According to HSE06, CuAl3P2Se2 (P-4m2) has an E_f of -0.77 eV per atom. According to r2SCAN with the gap of HSE06, with independent particles, GdAlO3 perovskite (Pnma) has an extinction coefficient k of the film at 193 nm of 0.00 and an optical constant n of the film at a wavelength of 193 nm of 2.26. At the PET-OMAD, anharmonic (SCPH), static frequency at 300 K, on a structure that the potential relaxed and DFT didn't level, CuAu2AsO4 (P1) (temperature: 300) shows a static-limit frequency of the softest q = 0 optical phonon at room temperature from SCPH with a machine-learned force field of 46 cm^-1. According to r2SCAN+U, Cu5Mn7O16 (C2/m) has a maximum local magnetic moment of 3.37 μB, a net magnetization of 0.88 T, a magnitude of the spin polarisation P at the Fermi energy of 100 % and an energetic preference for ferromagnetism over the lowest-lying alternative ordering of -12 meV per magnetic atom. At the isotropic Eliashberg theory in r2SCAN level, ZrMoP (P-62m) shows an isotropic Eliashberg Tc of 0.0 K. At the phonons at Γ and the response to a field (r2SCAN) level, SnGe2O6 (C2/c) shows a total (electronic + ionic) dielectric constant passed to AMSET of 7.9 and an effective POP energy of 60 meV. According to r2SCAN, with independent particles, Sc₆Ir₇Ga₁₆ (Fm3̄m, no. 225) has an extinction coefficient k of the film at 365 nm of 1.75 and an optical constant n of the film at a wavelength of 365 nm of 2.52. According to r2SCAN, TmMg₃Au₂ (P2₁/c, no. 14) (NSP calculation) has a density ρ of 8.47 g/cm^3 and a density of states at the Fermi energy of 0.425 per eV per atom. According to r2SCAN, the (110) surface of ZrRhBi (F-43m) has an IP of 4.00 eV. According to HSE06, osmium tetraphosphide (OsP₄) (P2₁/c, no. 14) has a computed direct band gap of 1.66 eV. Measurements on OsP4 (h, triclinic, P-1) find a band gap of 0.6 eV (powder, 450 to 500 K, thermal gap, twice the resistivity activation energy, resistivity vs temperature). According to HSE06, zinc metasilicate (ZnSiO₃) (Cmme, no. 67) has a magnetic moment of 0.00 μB/atom. According to r2SCAN, the (111) surface of NdPt3B (P4mm) has a surface energy of 1.35 J/m^2. At the r2SCAN+rVV10 level, magnesium zirconium trioxide (MgZrO₃) (R3̄, no. 148) shows a magnetic moment of 0.00 μB/atom. According to r2SCAN+rVV10, AcHg₂In (Fm3̄m, no. 225) has a volume per atom of 27.1 Å³/atom. At the r2SCAN level, the (112̄1) facet of LaSnBO₅ (P3₁, no. 144) (remark: may be polar) shows a surface energy of 1.14 J/m^2. According to Eliashberg theory (on r2SCAN's linear response, with PBEsol's spin-orbit correction), Sc₅SbSe₄ (C2/m, no. 12) (spin-orbit: if heavy) has a r2SCAN superconducting coherence length in the clean limit, including any spin-orbit correction of 113 nm, a r2SCAN pairing gap variation over the Fermi surface, with spin-orbit correction if any of 53 % and a λ⟨ω²⟩ (r2SCAN, with any SOC correction) of 178 meV².